Simulation summary

Compound, System, Theory, Remark, Electron work function (EWF) with adsorbate [eV]
bare C54-TiSi2(001), "intact adsorbed C2H6, coverage 0.64 per nm²", r2SCAN on r2SCAN+rVV10 geometries, "the thin slab distorts; the surface is metastable, as it has a lower form", 3.53